DFT results

r2SCAN predicts that Mo2Ir6B (P-3m1) has a mass per unit volume of 18.11 g/cm^3, a decomposition energy (negative if stable) of 229 meV per atom, an atomisation energy per atom of 6.82 eV per atom and a DOS(EF) of 1.00 per eV per atom.
r2SCAN predicts that Li5Zn4 (P-3m1) has a mass per unit volume of 3.76 g/cm^3, a decomposition energy (negative if stable) of 6 meV per atom, an atomisation energy per atom of 1.71 eV per atom and a DOS(EF) of 0.30 per eV per atom.
PBE predicts that LaIr2B2 (I4/mmm) has a mass per unit volume of 11.51 g/cm^3, a decomposition energy (negative if stable) of 78 meV per atom, an atomisation energy per atom of 6.95 eV per atom and a DOS(EF) of 0.32 per eV per atom.
r2SCAN gives Ca5(BO3)3F (Cm) a mass per unit volume of 2.91 g/cm^3, a decomposition energy (negative if stable) of 4 meV per atom and an atomisation energy per atom of 6.31 eV per atom.
r2SCAN gives Li2PdAu2 (R-3m) a mass per unit volume of 11.23 g/cm^3, a decomposition energy (negative if stable) of 114 meV per atom, an atomisation energy per atom of 3.17 eV per atom and a DOS(EF) of 0.24 per eV per atom.
r²SCAN+rVV10 predicts that RbCuTe2 (P4/nmm) has a mass per unit volume of 5.47 g/cm^3, a decomposition energy (negative if stable) of 21 meV per atom, an atomisation energy per atom of 3.06 eV per atom and a DOS(EF) of 0.38 per eV per atom.
r²SCAN+rVV10 gives 4H-SnS2 (P63mc) a mass per unit volume of 4.38 g/cm^3, a decomposition energy (negative if stable) of -86 meV per atom and an atomisation energy per atom of 3.73 eV per atom. In experiments on SnS2 (P-3m1), the cohesive energy is 3.49 eV per atom (heats of formation). In experiments on SnS2 (hexagonal, P-3m1), the density is 4.51 g/cm³.
r²SCAN+rVV10 predicts that Cs2BeSiS4 (C2) has a mass per unit volume of 3.21 g/cm^3, a decomposition energy (negative if stable) of -19 meV per atom and an atomisation energy per atom of 4.16 eV per atom.
r2SCAN gives Y4CS3 (I4/mmm) a mass per unit volume of 4.77 g/cm^3, a decomposition energy (negative if stable) of 62 meV per atom and a DOS(EF) of 0.29 per eV per atom.
r2SCAN predicts that RbBiTi2O6 (Amm2) has a mass per unit volume of 5.90 g/cm^3, a decomposition energy (negative if stable) of -7 meV per atom and an atomisation energy per atom of 5.60 eV per atom.
r²SCAN+rVV10 predicts that TlScS2 (P6_3/mmc) has a mass per unit volume of 5.71 g/cm^3, a decomposition energy (negative if stable) of -30 meV per atom and an atomisation energy per atom of 4.79 eV per atom.
r²SCAN+rVV10 gives MgCuSb (F-43m) a mass per unit volume of 5.39 g/cm^3, a decomposition energy (negative if stable) of 196 meV per atom and an atomisation energy per atom of 3.05 eV per atom.
r2SCAN predicts that Cu2BeZn (P4/mmm) has a mass per unit volume of 7.62 g/cm^3, an atomisation energy per atom of 3.37 eV per atom and a DOS(EF) of 0.237 per eV per atom.
PBEsol gives Cr2Be3B (P63/mmc) a mass per unit volume of 4.90 g/cm^3 and a DOS(EF) of 0.38 per eV per atom.
r2SCAN predicts that half-Heusler TiIrSb has a mass per unit volume of 10.40 g/cm^3, a decomposition energy (negative if stable) of -230 meV per atom and an atomisation energy per atom of 5.72 eV per atom.
r2SCAN gives YAlC (Cmcm) a mass per unit volume of 3.95 g/cm^3, a decomposition energy (negative if stable) of 181 meV per atom and a DOS(EF) of 0.19 per eV per atom.
optB86b-vdW gives TlAgMgCl6 (P312) a mass per unit volume of 4.11 g/cm^3 and a decomposition energy (negative if stable) of 9 meV per atom.
r2SCAN gives Ca2PtGe3 (P6/mmm) a mass per unit volume of 6.25 g/cm^3, a decomposition energy (negative if stable) of -36 meV per atom, an atomisation energy per atom of 4.40 eV per atom and a DOS(EF) of 0.23 per eV per atom.
r²SCAN+rVV10 gives Si7AsH7 (Pm) a mass per unit volume of 1.84 g/cm^3, a decomposition energy (negative if stable) of 50 meV per atom and an atomisation energy per atom of 3.51 eV per atom.
r²SCAN+rVV10 predicts that AgO (C2/m) has a mass per unit volume of 7.94 g/cm^3, a decomposition energy (negative if stable) of 20 meV per atom, an atomisation energy per atom of 3.18 eV per atom and a DOS(EF) of 0.23 per eV per atom. Measurements on AgO (P21/c) find a density of 7.5 g/cm³ (298 K).
r2SCAN predicts that Be2GeSe4 (I-4) has a mass per unit volume of 4.67 g/cm^3, a decomposition energy (negative if stable) of 44 meV per atom and an atomisation energy per atom of 3.71 eV per atom.
PBE gives ReGa3 (Cmmm) a mass per unit volume of 8.65 g/cm^3, a decomposition energy (negative if stable) of 19 meV per atom, an atomisation energy per atom of 4.01 eV per atom and a DOS(EF) of 0.37 per eV per atom.
r2SCAN predicts that NaCu3Te2 (R-3m) has a mass per unit volume of 6.29 g/cm^3, a decomposition energy (negative if stable) of 59 meV per atom and an atomisation energy per atom of 3.17 eV per atom.
r2SCAN predicts that KNa2Ag3Sb2 (R-3m) has a mass per unit volume of 4.97 g/cm^3, a decomposition energy (negative if stable) of -20 meV per atom and an atomisation energy per atom of 2.48 eV per atom.
r2SCAN predicts that BaLaFeO4 (I4mm) has a mass per unit volume of 6.37 g/cm^3, a decomposition energy (negative if stable) of 37 meV per atom and an atomisation energy per atom of 5.94 eV per atom.
r²SCAN+rVV10 predicts that BaIr2 (P6/mmm) has a mass per unit volume of 11.32 g/cm^3, a decomposition energy (negative if stable) of 201 meV per atom, an atomisation energy per atom of 5.90 eV per atom and a DOS(EF) of 1.00 per eV per atom.
r²SCAN+rVV10 gives ScPt2Si (Cmcm) a mass per unit volume of 12.22 g/cm^3, a decomposition energy (negative if stable) of -4 meV per atom, an atomisation energy per atom of 6.53 eV per atom and a DOS(EF) of 0.24 per eV per atom.
PBE predicts that BaRh3B2 (P6/mmm) has a mass per unit volume of 9.08 g/cm^3, a decomposition energy (negative if stable) of 11 meV per atom, an atomisation energy per atom of 5.69 eV per atom and a DOS(EF) of 0.30 per eV per atom.
r2SCAN predicts that Ba2OsN4 (P2_1/m) has a mass per unit volume of 6.20 g/cm^3, a decomposition energy (negative if stable) of 28 meV per atom and an atomisation energy per atom of 5.13 eV per atom.
r2SCAN predicts that BaSbF5 (Pbcm) has a mass per unit volume of 4.78 g/cm^3, a decomposition energy (negative if stable) of -64 meV per atom and an atomisation energy per atom of 4.56 eV per atom.
r2SCAN predicts that YNbCo4B4 (P4/mmm) has a mass per unit volume of 7.21 g/cm^3, a decomposition energy (negative if stable) of 35 meV per atom, an atomisation energy per atom of 5.89 eV per atom and a DOS(EF) of 0.59 per eV per atom.
r2SCAN gives KNi2Po2 (I4/mmm) a mass per unit volume of 7.33 g/cm^3, a decomposition energy (negative if stable) of 173 meV per atom, an atomisation energy per atom of 3.12 eV per atom and a DOS(EF) of 0.33 per eV per atom.